Crystal, Symmetry, Case, Theory, Remark, Result
2H-aluminium nitride, -, "Os_Al, charge +2, spin 1/2, about Cs symmetry, nucleus: N with 1 Os at 1.88 Å and 3 Al at 1.95 to 1.98 Å, 1.88 Å from the atom with the most spin, mean of 2 alike", PBEsol on HSE06 geometries, -, ¹⁴N Fermi contact hyperfine constant -0.27 MHz; ¹⁴N dipolar HFCC A_dip (A∥ = A_iso + 2A_dip) 4.97 MHz; ¹⁴N quadrupole coupling constant e²qQ/h 1.28 MHz; N↑ − N↓ in the atom's Voronoi cell 0.094 electrons
SiH3SiH2SiH2 adsorbed on Si-terminated Mo3Si(110) precovered with 3.7 N(CH3)2 per nm², -, 1.35 nm² cell, rev-vdW-DF2, "this method missed its lab check on clean surfaces; the layer rearranges into a higher form than its reference, and a lower one may exist; an adsorbate has partly split; the search may have missed a lower arrangement of the layer", ΔΔE_ads vs. clean surface (positive = weaker binding) 0.44 eV
monoclinic gallium sesquioxide, -, "(F_O–Fe_Ga) defect complex, charge 0, spin 2, on the O site with 3 Ga at a mean 1.91 Å and the Ga site with 6 O at a mean 2.00 Å, about C1 symmetry, nucleus: O with 3 Ga at 1.86 to 2.01 Å and 1 Fe at 2.19 Å, 2.19 Å from the atom with the most spin, mean of 2 alike", HSE06, -, ¹⁷O principal hyperfine coupling constant (smallest in magnitude) -7.30 MHz; ¹⁷O principal hyperfine coupling constant (middle by magnitude) -7.69 MHz; ¹⁷O principal hyperfine coupling constant (largest in magnitude) -12.7 MHz; core correction A1c to the ¹⁷O Fermi-contact hyperfine coupling 1.00 MHz
alpha-quartz germanium oxide, No. 152, "Ce substituting for Ge, each chemical potential set to the energy per atom of the pure element", HSE06, a hybrid suits this metal reservoir poorly; not checked against measurements, midgap formation energy -4.06 eV; defect charge state q (EF at midgap) 0.00 e; E_form at the VBM (q = +2) -5.93 eV; E_form at the VBM (q = +1) -5.06 eV; E_form at the VBM (q = 0) -4.06 eV; E_form at the VBM (q = -1) 0.69 eV
zirconium(IV) carbide, "Fm3̄m, No. 225", "iron diffusion by exchange with a vacancy, substitutional on the C site, paired with V_C", r2SCAN, not checked against measurements, solute–vacancy binding enthalpy at 0 K (positive when the pair is bound) 0.17 eV
an extra Ca atom in amorphous Al3O3N, -, "charge +2, Fermi level at mid-gap, mean over cells' lowest sites", r2SCAN, not checked against measurements; a learned potential made the glass; the glass settled further in some cells, E_sol vs. bulk Ca -1.75 eV; solution energy (atomic Ca reference) -3.86 eV
α-cristobalite SiO2(101) with 4.9 single silanols per nm², -, "O atom (in ClHOSb; bonded to H and Sb; accepting an H bond from O, donating an H bond to O) of the adsorbed product of the step O-SbCl2* + H2O → O-SbCl(OH)* + HCl (earlier: SbCl3 binds at O-H and loses Cl as HCl), coverage 0.61 per nm²", r2SCAN+rVV10, the product may have lower forms, "O–H bond length 0.97 Å; O–Sb bond length 1.97 Å; H-bond distance as acceptor, measured to the H on the donor O 1.74 Å; H-to-acceptor separation in the H bond donated to oxygen 2.25 Å; height above the topmost non-hydrogen atom of the adsorbate-free surface 1.4 Å"
bare TiN(100) modified by O replacing N (5.6 per square nanometre), -, "recoil ejection of TiO2 from the surface, outward normal recoil on the TiO₂ moiety as a whole, bridging ligands shared with neighbours included, surface coordination 3 Ti-N/8 O-Ti, Ti 0.27 Å down from the highest atom, 0.71 nm² surface cell, 0 K", r2SCAN+rVV10 on r2SCAN geometries, not checked against measurements, neutral TiO₂ removal energy at frozen geometry 17.00 eV